DFT results

| Crystal | System | Method | Remark | Gibbs energy of the third transition state relative to the separated reactants (H transfer, 25 °C) [kJ/mol] |
|---|---|---|---|---|
| Si–O bond cleavage in Si(NH2)(OH)2-OSiH3 (silicon oxynitride cluster model) via acid hydrolysis with H3O⁺ in water | plus 3 explicit H2O, etchant conc. 1 M, proceeding associatively | ωB97M-V/C-PCM//B3LYP-D4 | this method missed its lab check | 7.8 |